Computed values

Task: estimate the r²SCAN result for MgZr2Ir2 (P4/mbm, No. 127).
Answer: DOS(E_F) 0.68 per eV per atom

Task: estimate the r2SCAN+rVV10 result for CsSnH (P2_1/m, No. 11).
Answer: m*_e (∥ layers) 0.16 m_e, m_e* (DOS) 0.70 m_e, electron effective density of states (Nc) at 300 K 1.5e+19 cm^-3, CB1–CB2 separation 0.76 eV, effective hole mass 1.4 m_e and in-plane hole effective mass 1.1 m_e